transition-state theory on r2SCAN+rVV10 run on Mo native oxide, modeled as a-MoO3 with 4.1 OH/nm², reaction MoCl5 → MoCl4* + Cl* at a full inhibitor layer of 3-hexyne (bound by hexyne + H* → C6H11*; 2.7 per nm²), 1.46 nm² cell, gas at 10 Pa (remark: not checked against measurements; an unconfirmed saddle; may be too low, as electrons probably enter the slab's coarsely sampled conduction band; one patch of a glass that a learned potential made; with estimated vibrations) finished: log10 of the site-normalized forward reaction rate in s⁻¹ at 400 °C, treating the reaction as irreversible = 4.0
transition-state theory on r2SCAN+rVV10 run on methylated silica glass (SiCOH) with equal numbers of methyl groups and Si atoms (simulation cell Si22C22O33H66), reaction Si-O + HF → Si-F + H-O of one molecule with one Si-O bond, at one 1.62 Å bond picked as typical, with the attacked Si bonded to 3 O and 1 C, and the leaving O to 2 Si at an angle of 150° to the bond (remark: not checked against measurements; the glass is a bond-switching model; no tunnelling or back reaction) finished: common logarithm of the preexponential factor A in s⁻¹ (T = 900 °C, zero-point contribution included) = 12.2
DFT (r2SCAN) run on alpha-Ge, hydrogen interstitial complexed with a substitutional carbon impurity, at the measured lattice, charge -1, C3v symmetry, local vibrational mode: the 3rd highest of 4, 2-fold degenerate finished: fraction of the mode's kinetic energy localized on the defect's C atom = 0.89, fraction of the mode's kinetic energy localized on the defect's H atom = 0.03, kinetic energy fraction of the mode localised on the largest contributor of the 3 Ge neighbours at 2.06 Å from the defect C = 0.03, 2nd highest kinetic energy distribution (KED) fraction among the 3 germanium atoms 2.06 Å from the defect's carbon = 0.03, kinetic energy fraction of the mode localised on the 3rd largest contributor of the 3 Ge neighbours at 2.06 Å from the defect C = 0.03
rev-vdW-DF2 run on AlCl3F(ads) → AlCl2F(ads) + Cl(ads) on Al-terminated Al3Ti(110) (remark: this method missed its lab check) finished: activation energy from the adsorbed reactant = 0.00 eV
ωB97M-V//ωB97X-D3(BJ) run on gaseous Ta(NH2), name: amidotantalum finished: energy of the relaxed anion relative to the anion at the neutral geometry = -0.02 eV
transition-state theory on rev-vdW-DF2//r2SCAN+rVV10 run on clean Si(001)-2×1, with one Ga atom in the nearest like top site that isn't bonded to the site, reaction SiH4(g) → SiH3* + H* (dissociative adsorption) at the two atoms of one dimer (bare Si and bare Si), 2.36 nm² cell (remark: r2SCAN+rVV10 missed its lab check on barriers) finished: log10 of the rate constant in s⁻¹ from the adsorbed state at 800 °C = 10.3, log10 of the rate constant in s⁻¹ from the adsorbed state at 1000 °C = 10.6
harmonic transition-state theory on RPBE//rev-vdW-DF2 run on the reaction BH3* → BH2* + H* on Mo(110) precovered with 7.1 F per nm², 1.12 nm² cell (remark: the layer rearranges into a higher form than its reference, and a lower one may exist; any barrier to entering the layer is left out) finished: log10(reaction probability per collision from the gas) at 300 °C, site blocking by the layer ignored = 0.0
DLPNO-CCSD(T)/CBS//B3LYP-D4 plus ωB97M-V/SMD solvation run on reaction of F⁻(aq) with the low-k SiOCH model cluster Si(CH3)2(OH)-OH that breaks the Si–O bond, 3 further explicit waters, etchant at 1 mol/L, associative path (remark: this method missed its lab check) finished: Gibbs energy change ΔG for forming the prereaction complex from the separated reactants at 25 °C = 25.9 kJ/mol, ΔG‡(TS1) vs. separated reactants (Si–F formation, 25 °C) = 82.0 kJ/mol, free energy ΔG of the reaction intermediate referenced to infinitely separated reactants (adduct, 25 °C) = 63.3 kJ/mol, G(TS2) − G(separated reactants) for the Si–O bond-breaking step at 25 °C = 100.6 kJ/mol, relative Gibbs energy of the post-reaction complex (25 °C, separated reactants as zero) = 30.3 kJ/mol
r2SCAN+rVV10 run on (2,4-dimethylpentadienyl)(ethylcyclopentadienyl)ruthenium adsorbed on TiN(111), with a full layer of NH in the places of the next N, coverage 1.08 per nm², intact (remark: not checked against measurements; an idealized termination) finished: binding energy to the surface (negative if bound) = -0.91 eV
transition-state theory on r2SCAN+rVV10 run on amorphous HfO2 surface bearing 6.7 OH groups per nm², reaction O-HfCl3* + H2O → O-HfCl2(OH)* + HCl (co-reactant's ligand exchange; following O-H* + HfCl4 → O-HfCl3* + HCl; the grafted Hf is bonded to one O and one OH of the surface), 1.19 nm² cell (remark: this method missed its lab check on barriers; one patch of a glass that a learned potential made; the barrier may be largely the molecule's release from another site; the products lie above the transition state) finished: log10 of the reaction rate per free site in s⁻¹ from the gas at 1 Torr and 200 °C = 1.6, log10 of the reaction rate per free site in s⁻¹ from the gas at 1 Torr and 300 °C = 1.7, log10 of the reaction rate per free site in s⁻¹ from the gas at 1 Torr and 400 °C = 1.8, log10 of the rate constant in s⁻¹ from the adsorbed state at 100 °C = 0.3, log10 of the rate constant in s⁻¹ from the adsorbed state at 200 °C = 2.9, log10 of the rate constant in s⁻¹ from the adsorbed state at 300 °C = 4.5
HSE06 on r2SCAN geometries run on amorphous phase of In-Ga-Zn-O with 1:3:6 cation stoichiometry, Zn atom (neighbours O at 1.90, 1.92, 1.93 and 1.94 Å; nearest metal Zn at 2.89 Å; 4.36 Å from the defect) at an O vacancy holding two H (charge +1; as two H on metals; the missing O was bonded to 4 Zn; nearest metals Zn at 1.8 Å, Zn at 2.1 Å, Zn at 2.5 Å, Zn at 2.8 Å and Ga at 3.4 Å) (remark: a learned potential made the glass; the structure isn't a minimum in HSE06; this form is never the stable one in HSE06) finished: s-channel spin population in the atom's projector augmented-wave sphere = -0.016 electrons, p-electron spin moment of the atom within its PAW sphere = 0.009 electrons, d-orbital spin population in the atom's PAW sphere = 0.084 electrons
collision theory for hard spheres 5 Å across run on gas-phase abstraction Rh(Me-amd)(CO)2 + OH → Rh(CH3NC(CH3)NCH2)(CO)2 + H2O, Me-amd: N,N'-dimethylacetamidinate (remark: not checked against measurements; no saddle was found, and the real rate may be far lower) finished: log10 k∞ at 100 °C (upper limit, k∞ in cm³ molecule⁻¹ s⁻¹) = -9.3, log10 k∞ at 200 °C (upper limit, k∞ in cm³ molecule⁻¹ s⁻¹) = -9.2, log10 k∞ at 300 °C (upper limit, k∞ in cm³ molecule⁻¹ s⁻¹) = -9.2, log10 k∞ at 400 °C (upper limit, k∞ in cm³ molecule⁻¹ s⁻¹) = -9.1